Q: What does r2SCAN+rVV10 with HSE06 band edges give for trigonal Sm<sub>2</sub>O<sub>2</sub>Se(01-11) on top of trigonal Si<sub>3</sub>N<sub>4</sub>(10-10) (remark: 4f levels left out)?
A: The valence band offset (film relative to the substrate) is 0.183 eV and the conduction band offset (film relative to the substrate) is -2.99 eV.

Task: estimate the r2SCAN+rVV10 with HSE06 band edges result for tetragonal MgF<sub>2</sub>(100) on top of orthorhombic La<sub>3</sub>TaO<sub>7</sub>(001).
Answer: valence band offset (film relative to the substrate) -3.38 eV and conduction band offset (film relative to the substrate) 1.32 eV

Q: What does r2SCAN+rVV10 with HSE06 band edges give for R-3c Ga2O3(0001) on P63/mmc WSe2(0001)?
A: The valence band offset (film relative to the substrate) is -2.19 eV and the conduction band offset (film relative to the substrate) is 1.03 eV.

Task: estimate the r2SCAN+rVV10 with HSE06 band edges result for trigonal HfS<sub>2</sub>(0001) on top of anti-Ruddlesden-Popper Na<sub>4</sub>OI<sub>2</sub>(001).
Answer: valence band offset (film relative to the substrate) -0.923 eV and conduction band offset (film relative to the substrate) -2.80 eV